{"compound": "5-atom rhodium cluster on the bare (110) surface of rutile TiO2", "system": "unreacted with the surface", "method": "r²SCAN+rVV10", "remark": "this method missed its lab check; the program warned about an electronic state; depends on the slab's thickness", "energy of the heaped or upright form less the flat-lying form [eV]": -0.82}
{"compound": "a 6-atom Ru cluster on W(110)", "system": "unreacted with the surface", "method": "GGA-PBEsol", "remark": "the same calculation in r2SCAN+rVV10 missed its lab check", "energy of the heaped or upright form less the flat-lying form [eV]": 2.31}
{"compound": "Au_5 cluster supported on a WSe2 monolayer", "system": "unreacted with the surface", "method": "rev-vdW-DF2", "remark": "the same calculation in r2SCAN+rVV10 missed its lab check; the program warned about an electronic state; the flat form isn't level", "energy of the heaped or upright form less the flat-lying form [eV]": -0.10}
{"compound": "5-atom aluminum cluster on oxygen-covered Ru(0001) (1/4 monolayer, hcp hollows, 2×2)", "system": "unreacted with the surface", "method": "RPBE", "remark": "the same calculation in r2SCAN+rVV10 missed its lab check; a larger cell may hold a lower, longer shape; rests on an intact structure that is metastable against reacting with the surface", "energy of the heaped or upright form less the flat-lying form [eV]": 0.80}